formula & theory & free energy of segregation to grain boundaries [eV] & segregation energy at the deepest site [eV] & volume added per dissolved atom [Å³] \\
\hline
Ni solute in Cu at 550 K & r²SCAN & -0.037 & -0.027 & -1.34 \\
In in Cu at 550 K & r²SCAN & -0.578 & -0.925 & 9.81 \\